Simulation summary

1. HF/H3O⁺ etching step that cleaves the Si-H bond of SiH3-H in aqueous solution, with 3 extra waters treated explicitly, 1 mol L⁻¹ preassembled etchant, direct pathway involving no adduct: LC-ωPBE-D3(BJ)/SMD//B3LYP-D4 (remark: this method missed its lab check) Gibbs energy of activation at 25 °C taken as the largest increase from the reactants or any preceding minimum 98.2 kJ mol⁻¹, per-bond log10 TST rate (rate in s⁻¹) for 1 M preassociated etchant at T = 25 °C -4.4
2. reaction Si2H6(a) + Br(a) → SiH3SiH2(a) + HBr(a) on Si-terminated (112) tetragonal MoSi2 precovered to 6.5 Br per nm², in-plane cell area 1.24 nm²: harmonic transition-state theory on optB88-vdW//rev-vdW-DF2 (remark: the same calculation in rev-vdW-DF2 missed its lab check on clean surfaces' barriers; the surface itself rearranges; the layer has a lower arrangement that the search missed; the barrier may be too high, as the path starts above the reactants' lowest state; the layer rearranges into a higher form than its reference, and a lower one may exist) log10 of the forward rate constant in s⁻¹ at 200 °C, per site at unit coverages -12.0, log10 of the forward rate constant in s⁻¹ at 300 °C, per site at unit coverages -7.8, log10 of the forward rate constant in s⁻¹ at 400 °C, per site at unit coverages -4.9
3. Q³ α-cristobalite SiO2(101) surface (4.9 SiOH nm⁻²), band of the O-H stretch of weakly hydrogen-bonded OH bonded to Hf and Si (mixed with the O-H stretch of weakly hydrogen-bonded OH bonded to Si; one mode per cell) at the reacting site after the step O-HfBr3* + H → O-HfBr2* + HBr (earlier: HfBr4 binds at O-H and loses Br as HBr), in-plane cell area of 1.6 nm²: rev-vdW-DF2 (remark: such values missed their lab check in r2SCAN+rVV10; the product may have lower forms) wave number (harmonic) 3411 1/cm
4. interstitial H near the Si3N4/GaN(1-100) interface, 0.8 Å deep in the amorphous Si3N4 measured from interface #2, number of bonds: 1 to N for charge +1 e, 1 to Ga and 1 to Si for charge -1 e: DFT-HSE06 (remark: one site in one model) net spin magnetic moment in charge state +1 0.00 Bohr magnetons, d(H–N), shortest bond of the H atom, q = +1 1.044 angstrom, IAO charge on the hydrogen atom (q = +1) 0.30 e